Simulation summary

Hf on Si's site in 4H-SiC [P63mc] (4H polytype, quasi-cubic (k) Si site, neutral, 1e20 defects/cm³) was studied in r²SCAN + T-matrix and Boltzmann transport (remark: this method missed its lab check), where its κ_L (⊥ c, 300 K) equals 141 W/m·K and its lattice thermal conductivity along the c axis at 300 K equals 121 W/m·K.